Calculated properties

amorphous HfO2 surface bearing 6.7 OH groups per nm², reaction O-H* + HfCp2Me2 → O-Hf(C5H5)2Me* + CH4 (HfCp2Me2 = bis(cyclopentadienyl)dimethylhafnium) at a full inhibitor layer of bis(dimethylamino)dimethylsilane (bound by SiMe2(NMe2)2 + H* → SiC4H12N* + C2H7N; 1.7 per nm²), less one molecule per cell,, 1.19 nm² supercell / r2SCAN+rVV10 (remark: one patch of a glass that a learned potential made) / Bader atomic charge of the O atom taking part in the reaction, at the transition state: -1.32 e / Bader atomic charge of the H atom taking part in the reaction, at the transition state: 0.41 e / Bader atomic charge of the Hf atom taking part in the reaction, at the transition state: 2.20 e / Bader atomic charge of the C atom taking part in the reaction, at the transition state: -0.46 e
amorphous SiO2 surface bearing 4.1 OH groups per nm², reaction Ru(tmm)(CO)3 → Ru(tmm)(CO)2* + CO (Ru(tmm)(CO)3 = tricarbonyl(trimethylenemethane)ruthenium) at a full inhibitor layer of butanoic acid (bound by nPrCOOH + OH* → C4H7O2* + H2O; 3.4 per nm²), less one molecule per cell,, 1.45 nm² supercell / r2SCAN+rVV10 (remark: an unconfirmed saddle; one patch of a glass that a learned potential made; the slab has a lower form) / Bader atomic charge of the O atom taking part in the reaction, at the transition state: -1.47 e / Bader atomic charge of the Ru atom taking part in the reaction, at the transition state: 0.87 e / Bader atomic charge of the C atom taking part in the reaction, at the transition state: 1.16 e
amorphous TiO2 with 4.1 OH per nm², reaction O-H* + Ru(tmm)(CO)3 → O-Ru(CO)3(tmm·H)* (Ru(tmm)(CO)3 = tricarbonyl(trimethylenemethane)ruthenium) at a full inhibitor layer of trimethoxy(propyl)silane (bound by Si(nPr)(OMe)3 + H* → SiC5H13O2* + CH4O; 2.0 per nm²), 1.46 nm² cell / r2SCAN+rVV10 (remark: one patch of a glass that a learned potential made) / Bader atomic charge of the O atom taking part in the reaction, at the transition state: -1.05 e / Bader atomic charge of the H atom taking part in the reaction, at the transition state: 0.31 e / Bader atomic charge of the Ru atom taking part in the reaction, at the transition state: 0.97 e / Bader atomic charge of the C atom taking part in the reaction, at the transition state: -0.21 e
amorphous Al2O3 surface bearing 7.2 OH groups per nm², reaction Mo(CO)6 → Mo(CO)5* + CO at a full inhibitor layer of (dimethylamino)trimethylsilane (bound by SiMe3(NMe2) + H* → SiC3H9* + C2H7N; 2.7 per nm²), less one molecule per cell,, 1.11 nm² supercell / r2SCAN+rVV10 (remark: one patch of a glass that a learned potential made; the slab has a lower form) / Bader atomic charge of the O atom taking part in the reaction, at the transition state: -1.38 e / Bader atomic charge of the Mo atom taking part in the reaction, at the transition state: 1.46 e / Bader atomic charge of the C atom taking part in the reaction, at the transition state: 1.11 e